compound; symmetry; system; theory; magnetization M [μB/atom]
dhcp cobalt(10-10) slab; -; film 8.6 angstroms in thickness; r2SCAN meta-GGA; 1.8
cubic Ni (nickel); Fm-3m, no. 225; (001) slab, film 15.8 angstroms in thickness; DFT (PBEsol); 0.6
CoNi3; P63/mmc; (0001) surface, 4.0 Å film; DFT (PBEsol); 0.9
FeCoP; Pnma; (001) surface, 12.9 Å film; DFT (PBEsol); 0.7
L21 FeCo2Si(110) slab; -; film 6.0 angstroms in thickness; DFT-LDA; 1.2
tetragonal Ru2CeSi2(100) slab; I4/mmm, no. 139; film 8.3 angstroms in thickness; DFT (PBEsol); 0.0
Heusler MnNi2Ge; Fm-3m; (110) surface, 8.2 Å film; DFT (PBEsol); 1.1
Ni2Cu3; R-3m; (10-11) surface, 8.7 Å film; DFT (PBE); 0.1